Simulation summary

At the r²SCAN level, silicon dangling bond with two Si neighbors and one O neighbor, near the interface of a HfO2/SiO2 bilayer on Si(001) (0.6 Å into the Si from interface 1, the upper (001) face of Si against SiO2, total charge 0, reaction: Si• + HF → Si-F + H) (remark: one path at one site in one model; the released atom ends up bonded, not free; only H's modes are counted; not checked against measurements) shows a zero-point energy contribution to the forward reaction barrier for hydrogen (¹H) of -0.193 eV, a ZPE correction to the forward barrier (D) of -0.136 eV, a ZPE correction to the reverse activation energy (H) of -0.092 eV, a ZPVE correction to the reverse reaction barrier with D of -0.065 eV, a zero-point vibrational energy (ZPVE) correction to the energy of reaction, with H of -0.100 eV and a reaction-energy shift from zero-point motion for ²H of -0.071 eV.
According to r²SCAN, a dangling orbital on nitrogen bridging two Si atoms close to where nitrided SiO2 meets the (001) face of silicon (1.9 Å into the amorphous SiO2 from interface 2, total charge 0, reaction: N• + H2 → N-H + H) (remark: one path at one site in one model; the released atom ends up bonded, not free; only H's modes are counted; not checked against measurements) has a zero-point energy contribution to the forward reaction barrier for hydrogen (¹H) of -0.035 eV, a ZPE correction to the forward barrier (D) of -0.025 eV, a ZPE correction to the reverse activation energy (H) of -0.117 eV, a ZPVE correction to the reverse reaction barrier with D of -0.083 eV, a zero-point vibrational energy (ZPVE) correction to the energy of reaction, with H of 0.082 eV and a reaction-energy shift from zero-point motion for ²H of 0.058 eV.
At the r²SCAN level, regular O atom near the a-HfO2/a-In2O3 interface (3.7 Å into the amorphous In2O3 from interface 1, total charge +1, reaction: O-H → H on another O, sought towards the channel's middle) (remark: one path at one site in one model; only H's modes are counted; not checked against measurements) shows a zero-point energy contribution to the forward reaction barrier for hydrogen (¹H) of -0.128 eV, a ZPE correction to the forward barrier (D) of -0.091 eV, a ZPE correction to the reverse activation energy (H) of -0.134 eV, a ZPVE correction to the reverse reaction barrier with D of -0.095 eV, a zero-point vibrational energy (ZPVE) correction to the energy of reaction, with H of 0.006 eV and a reaction-energy shift from zero-point motion for ²H of 0.004 eV.
According to r²SCAN, a regular In-O bond near the interface of amorphous Al2O3 on amorphous InGaZn4O7 (2.0 Å into the amorphous InGaZn4O7 from interface 2, total charge 0, reaction: In-O + H2 → In-H + H-O) (remark: one path at one site in one model; only H's modes are counted; not checked against measurements) has a zero-point energy contribution to the forward reaction barrier for hydrogen (¹H) of -0.020 eV, a ZPE correction to the forward barrier (D) of -0.014 eV, a ZPE correction to the reverse activation energy (H) of -0.108 eV, a ZPVE correction to the reverse reaction barrier with D of -0.076 eV, a zero-point vibrational energy (ZPVE) correction to the energy of reaction, with H of 0.088 eV and a reaction-energy shift from zero-point motion for ²H of 0.062 eV.
At the r²SCAN level, a Si dangling bond (backed by two C and one N) near the interface of nitrided SiO2 on 4H-SiC(11-20) (0.6 Å into the 4H-SiC from interface 2, total charge 0, reaction: Si-H → bare Si + H on a nearby anion) (remark: one path at one site in one model; only H's modes are counted; the same calculation in HSE06 missed its lab check) shows a zero-point energy contribution to the forward reaction barrier for hydrogen (¹H) of -0.069 eV, a ZPE correction to the forward barrier (D) of -0.049 eV, a ZPE correction to the reverse activation energy (H) of -0.161 eV, a ZPVE correction to the reverse reaction barrier with D of -0.114 eV, a zero-point vibrational energy (ZPVE) correction to the energy of reaction, with H of 0.092 eV and a reaction-energy shift from zero-point motion for ²H of 0.065 eV.
According to r²SCAN, an O vacancy near the interface of amorphous Al2O3 on amorphous InGa3Zn2O8 (0.7 Å into the amorphous Al2O3 from interface 1, total charge +2, reaction: H in the O vacancy + H on a nearby anion → the vacancy + H2) (remark: one path at one site in one model; only H's modes are counted; not checked against measurements) has a zero-point energy contribution to the forward reaction barrier for hydrogen (¹H) of -0.156 eV, a ZPE correction to the forward barrier (D) of -0.111 eV, a ZPE correction to the reverse activation energy (H) of -0.067 eV, a ZPVE correction to the reverse reaction barrier with D of -0.047 eV, a zero-point vibrational energy (ZPVE) correction to the energy of reaction, with H of -0.089 eV and a reaction-energy shift from zero-point motion for ²H of -0.063 eV.
At the r²SCAN level, an N DB with three Ga back bonds near the Si3N4/GaN interfaces on the polar faces (0.8 Å into the GaN from interface 2, the N face, (000-1), of GaN against Si3N4, total charge 0, reaction: N-H + H′2 → N-H′ + HH′) (remark: one path at one site in one model; more than one step, with one saddle converged; only H's modes are counted; not checked against measurements) shows a zero-point energy contribution to the forward reaction barrier for hydrogen (¹H) of -0.158 eV, a ZPE correction to the forward barrier (D) of -0.112 eV, a ZPE correction to the reverse activation energy (H) of -0.158 eV, a ZPVE correction to the reverse reaction barrier with D of -0.112 eV, a zero-point vibrational energy (ZPVE) correction to the energy of reaction, with H of 0.000 eV and a reaction-energy shift from zero-point motion for ²H of 0.000 eV.
According to r²SCAN, a near-interface As dangling bond backed by Al, Ga and In (one each) in an Al2O3 on As-terminated In0.5Ga0.5As(001) stack (1.1 Å into the In0.5Ga0.5As from interface 1, the upper As-terminated (001) face of In0.5Ga0.5As against Al2O3, total charge 0, reaction: among the atoms of As• + H2O, a step that breaks O-H and forms As-H) (remark: one path at one site in one model; a more direct path may be much lower; may include a change elsewhere in the stack; only H's modes are counted; not checked against measurements) has a zero-point energy contribution to the forward reaction barrier for hydrogen (¹H) of -0.169 eV, a ZPE correction to the forward barrier (D) of -0.120 eV, a ZPE correction to the reverse activation energy (H) of -0.097 eV, a ZPVE correction to the reverse reaction barrier with D of -0.068 eV, a zero-point vibrational energy (ZPVE) correction to the energy of reaction, with H of -0.073 eV and a reaction-energy shift from zero-point motion for ²H of -0.052 eV.
According to r²SCAN, regular O atom near the a-HfO2/a-In3GaZn2O8 interface (1.1 Å into the amorphous HfO2 from interface 1, total charge +1, reaction: O-H → H on another O, sought towards the channel's middle) (remark: one path at one site in one model; an end point may not be fully relaxed; only H's modes are counted; not checked against measurements) has a zero-point energy contribution to the forward reaction barrier for hydrogen (¹H) of -0.133 eV, a ZPE correction to the forward barrier (D) of -0.094 eV, a ZPE correction to the reverse activation energy (H) of -0.128 eV, a ZPVE correction to the reverse reaction barrier with D of -0.091 eV, a zero-point vibrational energy (ZPVE) correction to the energy of reaction, with H of -0.005 eV and a reaction-energy shift from zero-point motion for ²H of -0.003 eV.
At the r²SCAN level, an O3≡Si• dangling bond near the SiO2/Si0.75Ge0.25(001) interface, with the Si0.75Ge0.25 pseudomorphically strained to Si (3.6 Å into the amorphous SiO2 from interface 2, total charge 0, reaction: Si-Cl + H2O → Si-OH + HCl) (remark: one path at one site in one model; the reactants have a lower arrangement; only H's modes are counted, with one too many at the saddle; not checked against measurements) shows a zero-point energy contribution to the forward reaction barrier for hydrogen (¹H) of -0.008 eV, a ZPE correction to the forward barrier (D) of -0.006 eV, a ZPE correction to the reverse activation energy (H) of 0.100 eV, a ZPVE correction to the reverse reaction barrier with D of 0.071 eV, a zero-point vibrational energy (ZPVE) correction to the energy of reaction, with H of -0.108 eV and a reaction-energy shift from zero-point motion for ²H of -0.076 eV.
At the r²SCAN level, near-interfacial V_O in an amorphous SiO2/InGaZnO4 bilayer, both layers amorphous (1.3 Å into the amorphous InGaZnO4 from interface 1, total charge +2, reaction: H in the O vacancy + H on a nearby anion → the vacancy + H2) (remark: one path at one site in one model; only H's modes are counted; not checked against measurements) shows a zero-point energy contribution to the forward reaction barrier for hydrogen (¹H) of -0.101 eV, a ZPE correction to the forward barrier (D) of -0.071 eV, a ZPE correction to the reverse activation energy (H) of -0.020 eV, a ZPVE correction to the reverse reaction barrier with D of -0.014 eV, a zero-point vibrational energy (ZPVE) correction to the energy of reaction, with H of -0.080 eV and a reaction-energy shift from zero-point motion for ²H of -0.057 eV.
At the r²SCAN level, an As_2O≡Ga• centre near the interface of Al2O3 on Ga-terminated GaAs(001) (0.5 Å into the GaAs from interface 2, the lower cation-terminated (001) face of GaAs against Al2O3, total charge 0, reaction: Ga• + H2O → Ga-OH + H) (remark: one path at one site in one model; the released atom ends up bonded, not free; the reactants have a lower arrangement; the products have a lower arrangement; only H's modes are counted; not checked against measurements) shows a zero-point energy contribution to the forward reaction barrier for hydrogen (¹H) of -0.205 eV, a ZPE correction to the forward barrier (D) of -0.145 eV, a ZPE correction to the reverse activation energy (H) of -0.068 eV, a ZPVE correction to the reverse reaction barrier with D of -0.048 eV, a zero-point vibrational energy (ZPVE) correction to the energy of reaction, with H of -0.138 eV and a reaction-energy shift from zero-point motion for ²H of -0.097 eV.
According to r²SCAN, near-interfacial V_O in an amorphous Al2O3/In3GaZn2O8 bilayer, both layers amorphous (2.2 Å into the amorphous Al2O3 from interface 1, total charge 0, reaction: the O vacancy + H2 → 2 H on its cations) (remark: one path at one site in one model; may include a change elsewhere in the stack; only H's modes are counted, with one too many at the saddle; not checked against measurements) has a zero-point energy contribution to the forward reaction barrier for hydrogen (¹H) of -0.057 eV, a ZPE correction to the forward barrier (D) of -0.041 eV, a ZPE correction to the reverse activation energy (H) of -0.047 eV, a ZPVE correction to the reverse reaction barrier with D of -0.033 eV, a zero-point vibrational energy (ZPVE) correction to the energy of reaction, with H of -0.010 eV and a reaction-energy shift from zero-point motion for ²H of -0.007 eV.
At the r²SCAN level, near-interfacial V_O in an amorphous HfO2/InGaZnO4 bilayer, both layers amorphous (1.5 Å into the amorphous HfO2 from interface 2, total charge +2, reaction: among the atoms of H in the O vacancy + H on a nearby anion, a step that breaks Hf-O, Hf-O, Hf-O and O-H and forms Hf-O, Hf-O and O-H) (remark: one path at one site in one model; a more direct path may be much lower; only H's modes are counted, with one too many at the saddle; not checked against measurements) shows a zero-point energy contribution to the forward reaction barrier for hydrogen (¹H) of -0.074 eV, a ZPE correction to the forward barrier (D) of -0.053 eV, a ZPE correction to the reverse activation energy (H) of -0.072 eV, a ZPVE correction to the reverse reaction barrier with D of -0.051 eV, a zero-point vibrational energy (ZPVE) correction to the energy of reaction, with H of -0.002 eV and a reaction-energy shift from zero-point motion for ²H of -0.002 eV.
According to r²SCAN, a regular Si-Si bond near the interface of Si4O5N2 on Si(001) (1.0 Å into the Si from interface 1, total charge 0, reaction: Si-Si + HF → Si-F + H-Si) (remark: one path at one site in one model; only H's modes are counted; not checked against measurements) has a zero-point energy contribution to the forward reaction barrier for hydrogen (¹H) of -0.150 eV, a ZPE correction to the forward barrier (D) of -0.106 eV, a ZPE correction to the reverse activation energy (H) of -0.071 eV, a ZPVE correction to the reverse reaction barrier with D of -0.050 eV, a zero-point vibrational energy (ZPVE) correction to the energy of reaction, with H of -0.079 eV and a reaction-energy shift from zero-point motion for ²H of -0.056 eV.
At the r²SCAN level, an N DB with three Ga back bonds near the Si3N4/Al0.25Ga0.75N interfaces on the polar faces (0.9 Å into the Al0.25Ga0.75N from interface 2, the N face, (000-1), of Al0.25Ga0.75N against Si3N4, total charge 0, reaction: N-H + H′2 → N-H′ + HH′) (remark: one path at one site in one model; an end point may not be fully relaxed; more than one step, with one saddle converged; the path dips below its end; only H's modes are counted; not checked against measurements) shows a zero-point energy contribution to the forward reaction barrier for hydrogen (¹H) of -0.035 eV, a ZPE correction to the forward barrier (D) of -0.024 eV, a ZPE correction to the reverse activation energy (H) of -0.033 eV, a ZPVE correction to the reverse reaction barrier with D of -0.023 eV, a zero-point vibrational energy (ZPVE) correction to the energy of reaction, with H of -0.002 eV and a reaction-energy shift from zero-point motion for ²H of -0.001 eV.